Calculated properties

| Formula | Space group | System | Functional | Remark | Result |
|---|---|---|---|---|---|
| ZnCd2Se3 | P3m1, no. 156 | -3% strain along [0001], no Poisson relaxation | HSE06 hybrid DFT | - | average nearest-neighbor distance 2.536 Å; shortest Cd–X distance (X in the first shell) 2.604 Å; distance from cadmium to the furthest atom in its first coordination sphere 2.618 Å |
| Sr5CaGeO8 | Immm | - | vdW-DF | doubtful: it includes the strain energy of another functional's geometry | mixing energy relative to Ca6GeO8 and Sr6GeO8 in the Fm-3m structure 12.71 meV/atom |
| La2Ni2GeSi | P-6m2, no. 187 | - | DFT (PBEsol) | - | V/N 20 A^3/atom |
| InPbSb | P63mc | - | OFR2 | - | V/N 31 A^3/atom |
| Fr2RbH3 | I4/mmm, no. 139 | - | r2SCAN meta-GGA | - | hole eff. mass (directional harmonic avg.) 0.704 m0 |
| hexagonal-diamond Ge | P63/mmc | +3% uniaxial strain along [1-100] | GFN1-xTB (tight binding) | - | strain energy Es 6.029 meV/atom; uniaxial stress (+ tensile, − compressive) 2.604 GPa |
| BaZn3Si | I4mm | - | PBEsol+SOC | - | density of states N(E) averaged over approximately EF ± 0.2 eV 0.410 states/eV per atom |
| Zn2Cd4SeTe5 | P3m1, no. 156 | - | DFT (PBEsol) | - | θD from the mean sound velocity 180.1 K |
| CuAl2-type Ta2Ni | I4/mcm | +1.5% biaxial strain in the (001) plane | HSE06 hybrid DFT | - | density of states N(E) averaged over approximately EF ± 0.2 eV 0.701 states/eV per atom; strain energy Es 9.701 meV/atom; average in-plane stress (tensile positive) 6.586 GPa |
| La2AsTe | C2/m, no. 12 | - | N12 | - | density of states N(E) averaged over approximately EF ± 0.4 eV 0.626 states/eV per atom |
| MgTiIrIn | F-43m, no. 216 | - | DFT (PBEsol) | - | elastic stiffness coefficient c44 80.34 GPa; Poisson's ratio (Voigt–Reuss–Hill average) 0.366 |
| CsRb2KS2 | P-4m2, no. 115 | uniaxially strained by +1.2% along [100] | DFT (PBEsol) | - | static εr 7 |
| Rb2LiBi | Cmcm, no. 63 | - | DFT-LDA | doubtful: it includes the strain energy of another functional's geometry | E_form -0.5 eV per atom |
| HfZr3Cu2 | P4mm, no. 99 | at the lattice parameters of HfZr3Au2 | r2SCAN meta-GGA | - | lowest optical-branch frequency at the BZ center (negative for an imaginary mode) 56.39 cm-1 |
| LaYIr2B2N2 | P4mm, no. 99 | - | DFT-LDA | - | calculated band-gap energy 0.0 eV |
| Ti2ZnGe3 | Amm2, no. 38 | (100) in-plane biaxial strain of +1% | DFT-LDA | - | density of states N(E) averaged over approximately EF ± 0.2 eV 0.520 states/eV per atom |